Compound; Symmetry; System; Method; Remark; Result; experimental value
monoclinic Cu2NiPt; Cm; -; GGA-PBEsol; doubtful; net magnetization 0.05 μ_B/atom; -
epsilon-InSe; -; biaxially strained by +1.5% in the (0001) plane; PET-OMAD-S+D3(BJ) (machine-learned potential); -; atomic volume 27.9 Å^3/atom; -
trigonal TiZrBa2S6; P-3m1; biaxially strained by -1.2% in the (11-20) plane; GGA-PBEsol; -; "a-axis length 6.671 Å; unit-cell parameter c 5.902 Å; mass density 4.384 g cm⁻³; mean distance to the closest neighbouring atom 2.618 Å; shortest S–neighbor distance in the first coordination shell 2.426 Å; distance from sulfur to the furthest atom in its first coordination sphere 2.518 Å"; -
ScYO3; R32; -; SevenNet-l3i5 (machine-learned potential); -; atomic volume 13.4 Å^3/atom; -
monoclinic W2GeSi3; Cm; +1% [001] uniaxial strain; r²SCAN; -; "a-axis length 8.535 Å; cell parameter along the b axis 3.233 Å; unit-cell parameter c 6.552 Å; mass density 10.43 g cm⁻³; mean distance to the closest neighbouring atom 2.598 Å; shortest Si–neighbor distance in the first coordination shell 2.579 Å"; -
rhombohedral MgPbSSe; R3m; -; r2SCAN+rVV10; -; calculated minimum direct band gap 1.919 eV; -
cubic NbN; -; -; LDA; without LO-TO splitting; highest-frequency Γ mode without LO–TO splitting 404 cm^-1; -
chalcopyrite CuGaSe2; I-42d; -; revPBE; -; calculated band gap 0.27 eV; band gap = 1.68 eV (bulk)